Formula & Symmetry & Case & Method & Remark & Result & measured \\
\hline
trigonal O15 Sb2 Sr5 Ta2 & P3m1, trigonal & - & MACE-MPA-0 (machine-learned potential) & - & frequency of the highest optical mode at Γ in the computed cell 835.7 cm^-1 & - \\
cinnabar-type mercury selenide & - & iridium on the mercury site (IrHg), 1 out of 12 & HSE06+D3(BJ) & - & calculated E_gap (HOMO-LUMO) 0.000 eV & - \\
(112̄0)-oriented hexagonal Al1 C1 O1 Y1 surface & P6₃mc, hexagonal & thickness t = 5.1 Å & N12-SX & - & conduction band minimum below the vacuum level 2.2 eV & - \\
tetragonal Al1 Au2 Cu1 Te4 & I4̄2m, tetragonal & - & DFT-PBEsol & - & electronic density of states near the Fermi level (within about 0.4 eV) 0.484 states/eV per atom & - \\
monoclinic Ba1 In1 O5 Ta1 & C2/c, monoclinic & - & DFT-r2SCAN & - & calculated bandgap 3.2 eV & - \\
(112̄0)-oriented rhombohedral La5 N1 S4 surface & R3̄m, rhombohedral & thickness t = 4.0 Å & DFT-PBEsol & - & electronic density of states near the Fermi level (within about 0.2 eV) 1.004 states/eV per atom & - \\
triclinic C4 Hf2 Nb1 V1 & P1̄, triclinic & - & DFT-r2SCAN & - & cell parameter a 3.173 Å; cell length b 5.482 Å; lattice constant c 5.493 Å & - \\
tetragonal strontium molybdate & - & calcium on the strontium site (CaSr), 1 out of 8 & DFT-r2SCAN & - & cell parameter a 5.390 Å; lattice constant c 11.91 Å; average distance from the impurity site to the 8 nearest atoms 2.517 Å; atomic volume change ΔΩ/Ω0 -1.419 % & - \\
FrCuAs & C2/m & (110) surface, 11.9 Å film & DFT-r2SCAN & - & conduction band minimum below the vacuum level 3.7 eV & - \\
Ca4AuSnN2 & Amm2 & (010) surface, 5.2 Å film & DFT-PBEsol & - & surface formation energy 1.1 J m-2 & - \\
(001)-oriented tetragonal Cu2 V3 surface & I4/mmm, tetragonal & thickness t = 13.7 Å & GAM & - & electronic density of states near the Fermi level (within about 0.2 eV) 0.975 states/eV per atom & - \\
orthorhombic Mo1 S8 W1 Zr2 & Pmm2, orthorhombic & - & r²SCAN+D3(BJ) & - & electronic density of states near the Fermi level (within about 0.4 eV) 0.510 states/eV per atom & - \\
monoclinic ordered CoSn₀.₅Ge₀.₅ & P2₁/c, monoclinic & - & DFT-HSE06 & - & calculated bandgap 0.0 eV & - \\
(100)-oriented tetragonal Mn1 Sb2 Sr1 surface & P4/nmm, tetragonal & thickness t = 8.7 Å & DFT (LDA) & not the ground state & workfunction 3.7 eV & - \\
Ti9Sc2Al25 & Cm & close pair & HSE12s & - & electronic density of states near the Fermi level (within about 0.4 eV) 0.428 states/eV per atom & - \\
monoclinic Mn2 O8 Sn3 & C2/m, monoclinic & - & PBEsol+DMFT & - & largest screened d-shell local moment in the paramagnetic phase 4.872 Bohr magnetons; max. d-shell μ_inst 4.885 Bohr magnetons & - \\
TiTaO4 & P21/c & (010) surface, 9.4 Å film & DFT-r2SCAN & - & surface formation energy 1.2 J m-2 & - \\
tetragonal Ba6 Bi3 O2 & I4/mmm, tetragonal & neutral oxygen self-interstitial (Oᵢ), simulation box of 33 atoms & DFT-r2SCAN & - & maximum atomic displacement in the host lattice 0.427 Å & - \\
(101̄1)-oriented hexagonal barium disilicide surface & P6/mmm, hexagonal & thickness t = 14.5 Å & DFT-PBEsol & - & calculated bandgap 0.0 eV & bulk BaSi2 (orthorhombic): band gap = 1.3 eV (polycrystal, resistivity vs temperature) \\
monoclinic Ba2 Hf1 La1 O6 & C2/m, monoclinic & neutral antisite hafnium on the barium sublattice (HfBa), simulation box of 30 atoms & DFT-r2SCAN & - & average outward breathing displacement of the defect's nearest neighbours -0.613 Å; maximum atomic displacement in the host lattice 1.184 Å & - \\
MgNi2Si2 & I4/mmm & - & MACE-MPA-0 (machine-learned potential) & - & mean atomic volume 14 Å^3/atom & - \\
HfPtSe3Te & C2/m & sheet, 1 layer & HSE06+D3(BJ) & doubtful & calculated bandgap 0.4 eV & - \\
monoclinic Ag3 Sn4 & C2/m, monoclinic & - & SevenNet-l3i5 (machine-learned potential) & without LO-TO splitting & highest-frequency Γ mode without LO–TO splitting 136 cm^-1 & - \\
tetragonal Mg1 Y2 & P4/mmm, tetragonal & - & DFT-PBEsol & - & calculated bandgap 0.0 eV & - \\